{"formula": "CoPt2Ni4", "case": "slab model of the (100) surface, slab thickness of about 8 Å, indexed in the ordered cell, Pt atoms nearest the surface replaced with Pd", "xc": "r2SCAN meta-GGA", "vacuum work function [eV]": 4.60}
{"formula": "monoclinic SrCuZn3", "sg": "C2/c, #15", "case": "Ba substitutional on Sr, 1 of 6 replaced", "xc": "DFT (PBEsol)", "energy of substitution [eV]": 0.26}
{"formula": "BaCoO2", "sg": "P3121", "case": "(10-10) surface, 16.4 Å film", "xc": "HSE06 hybrid DFT", "surface energy per unit area [J/m^2]": 0.72}
{"formula": "Ag4Cu5", "sg": "Cm", "case": "Co substituting for Cu (site 2 of 5), 1 in 20", "xc": "r2SCAN+rVV10", "electronic density of states near the Fermi level (within about 0.4 eV) [states/eV per atom]": 0.294, "DOS spin polarization near EF [%]": -3.97, "total magnetic moment per cell [μ_B]": 1.993, "max. atomic spin moment ms [μ_B]": 1.954}
{"formula": "ScInN2", "sg": "P-4m2", "case": "neutral In-on-Sc antisite, 32-atom cell, from the pure elements", "xc": "SevenNet-0 (machine-learned potential)", "formation enthalpy [eV]": 3.60}
{"formula": "rhombohedral Au2Sn3", "sg": "R-3c, #167", "case": "(10-10) facet, film thickness 8.4 Å", "xc": "r2SCAN meta-GGA", "remark": "doubtful", "electronic density of states near the Fermi level (within about 0.2 eV) [states/eV per atom]": 0.352}
{"formula": "tetragonal TiHg", "sg": "P4/mmm, #123", "case": "(110) facet, film thickness 12.7 Å", "xc": "HISS", "electronic density of states near the Fermi level (within about 0.2 eV) [states/eV per atom]": 0.450, "DOS spin polarization near EF [%]": 9.48, "max. atomic spin moment ms [μ_B]": 1.708}
{"formula": "hexagonal Ti3Ir2Zn3", "sg": "P-62m, #189", "case": "(10-10) facet, film thickness 12.0 Å", "xc": "HSE06 hybrid DFT", "remark": "doubtful: it includes the strain energy of another functional's geometry", "surface energy per unit area [J/m^2]": 2.36}
{"formula": "nickel germanide", "case": "slab model of the (10-10) surface, thickness ≈ 10 Å, Co substituted for the outermost Ni", "xc": "DFT-LDA", "theoretical Eg [eV]": 0.00}
{"formula": "Na2HOBr", "sg": "P21/m", "case": "neutral H vacancy, 30-atom cell, from the pure elements", "xc": "HSE06 hybrid DFT", "remark": "doubtful: it includes the strain energy of another functional's geometry", "formation enthalpy [eV]": 2.87}
{"formula": "Zr3S5Te", "case": "sheet", "xc": "HSE06 hybrid DFT", "ionization potential (IP) [eV]": 6.50}
{"formula": "triclinic Ge6TeSe2S3", "sg": "P1, #1", "xc": "DFT (PBEsol)", "remark": "doubtful: the gap is so narrow that the bands may be inverted", "hole effective mass (harmonic mean over directions) [m0]": 0.141}
{"formula": "tetragonal ytterbium nickel borocarbide", "sg": "I4/mmm, #139", "case": "(100) facet, film thickness 3.5 Å", "xc": "HSE06 hybrid DFT", "remark": "doubtful: it includes the strain energy of another functional's geometry", "surface energy per unit area [J/m^2]": 1.93}
{"formula": "Zr2CoNiSb2", "sg": "I-42d", "case": "(110) surface, 6.4 Å film", "xc": "DFT (PBEsol)", "vacuum work function [eV]": 4.08}
{"formula": "Zr3TaSe8", "case": "P substitutional on Se (site 4 of 4) in a sheet, doped with 4.17% phosphorus", "xc": "r2SCAN meta-GGA", "vacuum work function [eV]": 5.12}
{"formula": "monoclinic Bi5SbS9", "sg": "Cm, #8", "xc": "r2SCAN+D3(BJ)", "heat of formation [eV per atom]": -0.44}